DFT results

When Fe2Co3PtNi2 (Cmmm) is calculated with WC, the theoretical Eg is 0.00 eV.